When Ni_{Zr} in monoclinic ZrO2 in P2_1/c (charge 0, spin 1, about C1 symmetry, nucleus: Zr with 7 O at 2.05 to 2.28 Å, 3.87 Å from the atom with the most spin) is calculated with PBEsol on HSE06 geometries (remark: not checked against measurements; a lower, rearranged state exists; not a gapped ground state in this method), the ⁹¹Zr nuclear quadrupole coupling constant (NQCC) is -32.2 MHz.

We ran PBEsol on HSE06 geometries on a nearest-neighbor La_{Hf}–Ta_{Hf} pair in ordered Hf0.5Zr0.5O2 in Pc (polar orthorhombic phase, Hf and Zr in alternate (001) planes, charge -1, spin 1/2, about C1 symmetry, nucleus: Zr with 7 O at 2.04 to 2.26 Å, 3.45 Å from the atom with the most spin) (remark: not checked against measurements; the sign means little, as η is near 1) and found that its ⁹¹Zr nuclear quadrupole coupling constant (NQCC) is 18.8 MHz.

When a nearest-neighbor F_{O}–Zr_{Al} pair in α-Al2O3 (charge -1, spin 1/2, about C1 symmetry, nucleus: Zr with 5 O at 2.06 to 2.37 Å and 1 F at 2.11 Å, part of the defect and with the most spin) is calculated with DD-PBE0 on HSE06 geometries (remark: not checked against measurements), the ⁹¹Zr nuclear quadrupole coupling constant (NQCC) is -25.6 MHz.

We ran PBEsol on HSE06 geometries on Zr on Si's site next to Zr on Si's site in α-quartz SiO2 in P3221 (charge -1, spin 1/2, about C1 symmetry, nucleus: Zr with 4 O at 1.93 to 1.97 Å, part of the defect, 3.06 Å from the atom with the most spin) (remark: not checked against measurements; a lower, rearranged state exists) and found that its ⁹¹Zr nuclear quadrupole coupling constant (NQCC) is 38.8 MHz.

When Si on Hf's site next to Zr on Hf's site in HfO2 in Pca21 (charge -1, spin 1/2, about C1 symmetry, nucleus: Zr with 7 O at 2.06 to 2.26 Å, part of the defect, 3.26 Å from the atom with the most spin) is calculated with DD-PBE0 on HSE06 geometries (remark: the electron may be partly the host's own), the ⁹¹Zr nuclear quadrupole coupling constant (NQCC) is 26.4 MHz and the site spin magnetisation (Voronoi-cell integration) is 0.006 electrons.

When Hf on Al's site next to Zr on Al's site in wurtzite AlN in P63mc (charge 0, spin 1, about Cs symmetry, nucleus: Zr with 5 N at 2.09 to 2.79 Å, part of the defect and with the most spin) is calculated with PBEsol on HSE06 geometries (remark: not checked against measurements; the ground state is unsure), the ⁹¹Zr nuclear quadrupole coupling constant (NQCC) is -24.9 MHz.